hybrid DFT (HSE06) run on Sr5P3H [P63/mcm] finished: calculated Eg (direct) = 1.56 eV, calculated Eg^SOC = 1.46 eV